First-principles data

[r2SCAN+U] manganese scandium chromium oxide MnSc2CrO7 [C2/m]: calculated direct gap Eg^dir = 0.70 eV
[r2SCAN+rVV10] rubidium copper indium chloride Rb2CuInCl6 [Fm-3m], anion: Cl: hydrolysis energy (forming HCl) = 0.26 eV per H₂O
[DFT-r2SCAN] lithium manganese titanium oxide Li9Mn4Ti3O16 [P-1]: crystallographic density Dx = 3.88 g/cm3, energy above the convex hull of competing phases = 47 meV per atom, cohesive energy Ec = 5.22 eV/atom, electronic DOS g(EF) = 0.19 per eV per atom
[r2SCAN+rVV10] rubidium manganese tantalum sulfide RbMnTaS4 [Ama2]: enthalpy of formation = -1.20 eV/atom
[r2SCAN+U] lithium aluminum molybdenum oxide Li3AlMo2O6 [C2/m]: μ_0M_s = 0.00 T
[r2SCAN with independent particles and HSE06's gap, where absorption reaches 1 per μm] CsLiSO4 [P63], gap: HSE06, wavelength: 589, thickness: 500: E(α = 1 μm⁻¹) = 8.46 eV
[DFT-HSE06] Ni7In2Si8O26 [P1]: calculated electronic band gap = 4.95 eV
[DFT-PBE] manganese oxide Mn7O12 [P-1]: crystallographic density Dx = 4.80 g/cm3, energy above the convex hull of competing phases = 4 meV per atom, cohesive energy Ec = 5.08 eV/atom, electronic DOS g(EF) = 0.08 per eV per atom
[DFT-r2SCAN] radium gadolinium bismuth oxide Ra2GdBiO6 [P4/mmm]: calculated electronic band gap = 0.00 eV
[DFT-r2SCAN] sodium copper telluride NaCuTe [F-43m]: magnetization M = 0.00 μB per atom
[r2SCAN+rVV10] PtC6Te2 [P-3m1]: magnetization M = 0.00 μB per atom
[DFT-PBE] potassium auride (KAu) [Fm-3m]: volume = 39.8 Å3/atom
[DFT-r2SCAN] barium chromium sulfide Ba2CrS3 [P4/nmm]: calculated electronic band gap = 0.00 eV
[r2SCAN+U] CsCoF3 [R-3m]: maximum atomic magnetic moment μ_max = 2.64 μB, μ_0M_s = 0.00 T, energy change from FM to the most stable non-FM ordering = -14 meV per magnetic atom
[DFT-r2SCAN] orthorhombic lanthanum titanium trioxide [Pnma]: magnetization M = 0.00 μB per atom [measured: LaTiO3 (phase not stated): saturation moment per atom = 0.0014 μB (4.2 K, weak ferromagnet)]
[DFT-PBE] Tm3GaN [Pm-3m] (remark: 4f moments left out): magnetization M = 0.00 μB per atom
[r2SCAN+rVV10] Al2Se2S [Imm2]: magnetization M = 0.00 μB per atom
[DFT-PBE] scandium silicide Sc2Si [Fm-3m]: volume = 22.0 Å3/atom
[DFT-r2SCAN] iron oxide Fe5O8 [F-43m]: enthalpy of formation = -1.46 eV/atom
[DFT-HSE06] Mg4Sb2S [I-4m2]: calculated electronic band gap = 1.82 eV
[DFT-HSE06] ScSbSe3 [Pnma]: calculated direct gap Eg^dir = 1.72 eV
[DFT-HSE06] cesium silver gold phosphide Cs3Ag2AuP2 [C2/m]: volume = 32.7 Å3/atom
[DFT-r2SCAN] CuBS2 [P21/c]: enthalpy of formation = -0.31 eV/atom
[DFT-HSE06] rubidium thallium lead oxide RbTlPbO2 [C2/m]: calculated electronic band gap = 1.68 eV
[r2SCAN+rVV10] lithium barium antimonide Li4Ba3Sb4 [Immm]: enthalpy of formation = -1.07 eV/atom
[DFT-r2SCAN] LiYSi2O6 [C2/c]: crystallographic density Dx = 3.58 g/cm3, energy above the convex hull of competing phases = 64 meV per atom, cohesive energy Ec = 6.35 eV/atom
[DFT (LDA)] zinc aluminum phosphide Zn4AlP [F-43m]: enthalpy of formation = 0.61 eV/atom
[DFT-PBE] lanthanum gold oxide LaAuO [P4/nmm]: calculated direct gap Eg^dir = 0.72 eV
[r2SCAN+U] aluminum tungsten fluoride AlWF6 [P-1]: maximum atomic magnetic moment μ_max = 1.34 μB, μ_0M_s = 0.00 T
[r2SCAN+rVV10] hafnium niobium oxide Hf4Nb2O13 [P1]: crystallographic density Dx = 8.94 g/cm3, energy above the convex hull of competing phases = 128 meV per atom, cohesive energy Ec = 7.46 eV/atom
[DFT-PBE] BiI3 [Cmcm]: magnetization M = 0.00 μB per atom
[DFT-r2SCAN] Cs2IBr [R-3m]: crystallographic density Dx = 3.65 g/cm3, energy above the convex hull of competing phases = 9 meV per atom, cohesive energy Ec = 2.88 eV/atom